Calculated properties

tetragonal Ni₂Fe₂S (I4/m) by r2SCAN meta-GGA => mass per unit volume 6.21 g/cm3, formation energy ΔE_cp relative to the most competing phases 193 meV/atom, cohesive energy 4.42 eV per atom, density of states at the Fermi level 0.61 per eV per atom
BeF2 (C2/m) by r2SCAN+rVV10 => enthalpy of formation -3.49 eV per atom [lab value: BeF2 (phase not stated): formation enthalpy -1027 kJ/mol (298 K)]
monoclinic CdHg₄Te₅ (P2₁) by r2SCAN+rVV10 => enthalpy of formation -0.19 eV per atom
SiB5CP5 (P3m1) by r2SCAN+rVV10 => V/N 11.4 Å³/atom